1. KCs4H5(11-20) surface (R-3m), 8.6 Å film: HSE06 CBM depth below vacuum 0.71 eV
2. LaMg8Sb6 (R-3): LDA (remark: doubtful: it includes the strain energy of another functional's geometry) enthalpy of formation -0.49 eV per atom
3. Al3Ru2 (I4/mmm), Al-site As (AsAl) (next to 9 Al and 5 Ru), 1 in 27: r2SCAN-L electronic density of states near the Fermi level (within about 0.4 eV) 0.295 states/eV per atom
4. YIr2P2, (100) film, about 8 Å thick (on the ordered crystal's own axes), with Co for the outermost Ir: PBEsol E_vac − E_F 4.21 eV
5. CdCaCs2I6, (10-10) thin film, about 7 Å thick, with Br for the outermost I: rev-vdW-DF2 ionisation energy 5.51 eV
6. FeFr3F6(110) surface (Fm-3m), 6.8 Å film: r²SCAN net magnetization 0.50 μB/atom
7. NbBiO4 (Cmc2_1): PBEsol softest optical mode frequency at q = 0 (negative if unstable) -87.08 cm⁻¹
8. WNbTiN3 (P3m1), neutral N-site vacancy (VN) (next to 3 Nb and 3 Ti), 24-atom cell, from the pure elements: PBEsol E_f 4.57 eV
9. Pd4La3Ca3 (C2): r²SCAN electronic density of states near the Fermi level (within about 0.4 eV) 0.727 states/eV per atom
10. Zr2SSeTe2 (Pm), sheet, 1 layer: HSE06+D3(BJ) CBM depth below vacuum 4.79 eV
11. delafossite GaCuO2, Cu-site Cr (CrCu), 25% Cr: PBEsol+SOC M_tot per cell 4.982 μB, maximum local spin moment 3.841 μB, magnitude of the largest atomic orbital magnetic moment 0.008 μB
12. scheelite-type TcKO4(001) surface, 6.3 Å film: LDA calculated bandgap 3.47 eV
13. TaLaBa2O6 (R-3), Ta-site Y (YTa), 1 in 4: r²SCAN M_tot per cell 2 μB, maximum local spin moment 0.257 μB
14. BiAuAs(001) surface (P2_13), 13.1 Å film: PBEsol+D3(BJ) E_vac − E_F 4.23 eV
15. double perovskite RuGdSr2O6, neutral Gd on the Sr site (GdSr), 40-atom cell, from the pure elements: r²SCAN (remark: not the ground state; doubtful: it includes the strain energy of another functional's geometry) E_f -1.43 eV
16. Cu2MnMgS4(100) surface (I-42m), 10.6 Å film: LDA (remark: doubtful: it includes the strain energy of another functional's geometry) surface energy per unit area 0.93 J m⁻²